Simulation summary

When Li2SrPbCl6 (R3) is calculated with r2SCAN+rVV10 shifted to the HSE06 gap, the ordinary index n<sub>o</sub> at 589 nm (E ⊥ c) is 1.90 and the c-axis refractive index at 589 nm is 1.87.

We ran r2SCAN+rVV10 shifted to the HSE06 gap on C<sub>10</sub>H<sub>8</sub>F<sub>3</sub>NO (#2) and found that its n(589 nm) at 20° from the b axis is 1.51, its principal index of refraction at λ = 589 nm with vibration direction 43° from c is 1.83 and its principal index of refraction at λ = 589 nm with vibration direction 50° from c is 1.94.

When Ga1 O12 P3 Zr2 (#167) is calculated with r2SCAN shifted to the HSE06 gap, the ordinary index n<sub>o</sub> at 589 nm (E ⊥ c) is 1.76 and the c-axis refractive index at 589 nm is 1.80.

When Na3 S6 Sr2 Ta1 (#12) is calculated with r2SCAN shifted to the HSE06 gap, the principal index of refraction at λ = 589 nm with vibration direction 33° from c is 2.52, the refractive index n<sub>b</sub> at 589 nm is 2.58 and the refractive index at 589 nm in a direction 13° from the a axis is 2.61.

When Cs1 F5 (#194) is calculated with r2SCAN shifted to the HSE06 gap, the ordinary index n<sub>o</sub> at 589 nm (E ⊥ c) is 1.33 and the c-axis refractive index at 589 nm is 2.15.

When Ca1 In2 Se4 (#66) is calculated with r2SCAN+rVV10 shifted to the HSE06 gap, the RI at 589 nm (along a) is 3.07, the refractive index n<sub>b</sub> at 589 nm is 2.76 and the c-axis refractive index at 589 nm is 2.73.

We ran r2SCAN+U shifted to the HSE06 gap on Li3CrO4 (P212121) and found that its RI at 589 nm (along a) is 2.07, its refractive index n<sub>b</sub> at 589 nm is 2.14 and its c-axis refractive index at 589 nm is 2.05.

When F6 Hf1 Pd1 (#163) is calculated with r2SCAN shifted to the HSE06 gap, the ordinary index n<sub>o</sub> at 589 nm (E ⊥ c) is 1.58 and the c-axis refractive index at 589 nm is 1.61.

We ran r2SCAN shifted to the HSE06 gap on Cu1 O6 Te1 Zn2 (#14) and found that its principal index of refraction at λ = 589 nm with vibration direction 8° from c is 1.98, its principal refractive index at 589 nm (axis close to the bc-plane normal) is 2.12 and its refractive index n<sub>b</sub> at 589 nm is 2.13.

When Nd2Ti2O7 (P21) is calculated with r2SCAN shifted to the HSE06 gap, the principal index of refraction at λ = 589 nm with vibration direction 3° from c is 2.19, the principal refractive index at 589 nm (axis close to the bc-plane normal) is 2.23 and the refractive index n<sub>b</sub> at 589 nm is 2.26.

When Cd3 O4 Rb2 (#15) is calculated with r2SCAN shifted to the HSE06 gap, the c-axis refractive index at 589 nm is 2.20, the refractive index n<sub>b</sub> at 589 nm is 2.27 and the refractive index along a* (λ = 589 nm) is 2.31.

When Al1 K3 Sb2 (#72) is calculated with r2SCAN+rVV10 shifted to the HSE06 gap, the RI at 589 nm (along a) is 3.33, the refractive index n<sub>b</sub> at 589 nm is 3.07 and the c-axis refractive index at 589 nm is 3.27.

We ran r2SCAN+rVV10 shifted to the HSE06 gap on MgIn<sub>2</sub>S<sub>4</sub> (magnesium thioindate) (#2) and found that its refractive index at 589 nm in a direction 23° from the a axis is 2.41, its n(589 nm) at 23° from the b axis is 2.41 and its refractive index along c* at a wavelength of 589 nm is 2.48.

We ran r2SCAN+rVV10 shifted to the HSE06 gap on S1 Se1 Tl1 Y1 (#186) and found that its ordinary index n<sub>o</sub> at 589 nm (E ⊥ c) is 2.81 and its c-axis refractive index at 589 nm is 2.93.

We ran r2SCAN+rVV10 shifted to the HSE06 gap on Ca3 S2 Te1 (#71) and found that its RI at 589 nm (along a) is 2.40, its refractive index n<sub>b</sub> at 589 nm is 2.37 and its c-axis refractive index at 589 nm is 2.38.

We ran r2SCAN+rVV10 shifted to the HSE06 gap on C6H10Cl2N2O (P-1) and found that its principal index of refraction at λ = 589 nm with vibration direction 40° from c is 1.60, its principal index of refraction at λ = 589 nm with vibration direction 50° from c is 1.86 and its refractive index at 589 nm in a direction 47° from the a axis is 1.89.

When Cs2 S1 Se2 (#36) is calculated with r2SCAN+rVV10 shifted to the HSE06 gap, the RI at 589 nm (along a) is 2.56, the refractive index n<sub>b</sub> at 589 nm is 2.04 and the c-axis refractive index at 589 nm is 2.29.

When Ca3(PO4)2 (whitlockite, R3c) is measured, the refractive index is 1.629 (at 589 nm, in the basal plane) and the refractive index is 1.626 (at 589 nm, along c). We ran r2SCAN shifted to the HSE06 gap on Ca<sub>3</sub>(PO<sub>4</sub>)<sub>2</sub> (TCP) (#38) and found that its RI at 589 nm (along a) is 1.65, its refractive index n<sub>b</sub> at 589 nm is 1.63 and its c-axis refractive index at 589 nm is 1.65.

When MgSO<sub>3</sub> (magnesium sulphite) (#62) is calculated with r2SCAN shifted to the HSE06 gap, the RI at 589 nm (along a) is 1.71, the refractive index n<sub>b</sub> at 589 nm is 1.70 and the c-axis refractive index at 589 nm is 1.63.

We ran r2SCAN shifted to the HSE06 gap on Ge1 Mg6 Sn2 (#164) and found that its ordinary index n<sub>o</sub> at 589 nm (E ⊥ c) is 5.45 and its c-axis refractive index at 589 nm is 5.21.

We ran r2SCAN shifted to the HSE06 gap on La2 N6 Pu1 U1 (#14) and found that its refractive index at 589 nm for light polarized nearly perpendicular to the ab plane is 3.26, its refractive index n<sub>b</sub> at 589 nm is 3.31 and its refractive index at 589 nm in a direction 6° from the a axis is 3.51.

We ran r2SCAN+U shifted to the HSE06 gap on Ca4FeO5 (C2/m) and found that its refractive index at 589 nm in a direction 66° from the a axis is 1.95, its refractive index n<sub>b</sub> at 589 nm is 1.96 and its principal index of refraction at λ = 589 nm with vibration direction 22° from c is 1.96.

When Cu1 F5 Zn1 (#15) is calculated with r2SCAN shifted to the HSE06 gap, the n(589 nm) at 43° from the b axis is 1.86, the n(589 nm) at 47° from the b axis is 1.92 and the principal index of refraction at λ = 589 nm with vibration direction 23° from c is 2.06.

When green phase BaHo<sub>2</sub>CuO<sub>5</sub> is calculated with r2SCAN shifted to the HSE06 gap, the RI at 589 nm (along a) is 2.09, the refractive index n<sub>b</sub> at 589 nm is 2.08 and the c-axis refractive index at 589 nm is 1.98.